DFT results

Formula  Space group  Method  Remark  Result  experimental value
fresnoite-type Ba2VSi2O8  -  r2SCAN+U and HSE06  signs depend on the cell's orientation  d15 22.5 pC/N; d31 -0.8 pC/N; d33 7.8 pC/N  -
tetragonal Mg2SnSiAs4  I-4  r2SCAN+rVV10 and r2SCAN  signs depend on the cell's orientation  d14 -3.0 pC/N; d15 1.0 pC/N; d31 -0.5 pC/N; d36 -3.5 pC/N  -
Ga3AsTe2Se  Cm  r2SCAN+rVV10 and r2SCAN  signs depend on the cell's orientation  d31 0.1 pC/N; d32 1.3 pC/N; d33 0.9 pC/N; d35 0.4 pC/N  -
CuGa4AlTe8  P-42m  r2SCAN+rVV10 and r2SCAN  signs depend on the cell's orientation  d14 -1.1 pC/N; d36 -1.7 pC/N  -
monoclinic MgZnS2  Cm  r2SCAN  signs depend on the cell's orientation  d31 1.0 pC/N; d32 -2.2 pC/N; d33 1.2 pC/N; d35 -3.9 pC/N  -
chalcopyrite BeSiP2  -  r2SCAN  signs depend on the cell's orientation  d14 -1.9 pC/N; d36 -1.6 pC/N  -
Ga2SiTe  I-42d  r2SCAN+rVV10 and r2SCAN  signs depend on the cell's orientation  d14 6.5 pC/N; d36 7.5 pC/N  -
cubic gallium(III) antimonide  -  r2SCAN+rVV10 and r2SCAN  signs depend on the cell's orientation  d14 -5.1 pC/N  piezoelectric coefficient d14 = 2.9 pC/N
Ag2PbGeS4  Ama2  r2SCAN  signs depend on the cell's orientation  d15 113 pC/N; d24 23.2 pC/N; d31 -6.0 pC/N; d32 11.3 pC/N; d33 36.3 pC/N  -
rhombohedral Y2MgSnO6  R3  r2SCAN  signs depend on the cell's orientation  d11 -0.1 pC/N; d14 0.8 pC/N; d15 4.1 pC/N; d22 -0.4 pC/N; d31 -0.7 pC/N; d33 13.0 pC/N  -
hexagonal cadmium chloride hydroxide  P63mc  r2SCAN+rVV10 and r2SCAN  signs depend on the cell's orientation  d15 -14.2 pC/N; d31 6.6 pC/N; d33 -27.0 pC/N  -
monoclinic BaW2TeO9  P21  r2SCAN  signs depend on the cell's orientation  d34 2.5 pC/N; d36 5.4 pC/N  -
hexagonal Cs3B6H12S4Br  P63mc  r2SCAN  signs depend on the cell's orientation  d15 -4.0 pC/N; d31 -3.5 pC/N; d33 8.3 pC/N  -
trigonal ZnHfN2  P3m1  r2SCAN  signs depend on the cell's orientation  d15 17.6 pC/N; d22 -8.0 pC/N; d31 0.3 pC/N; d33 -1.4 pC/N  -
half-Heusler FeTiTe  -  r2SCAN  signs depend on the cell's orientation  d14 26.0 pC/N  -
monoclinic AgCrP2Se6  C2  r2SCAN+rVV10 and PBEsol+U  signs depend on the cell's orientation  d34 2.2 pC/N; d36 0.0 pC/N  -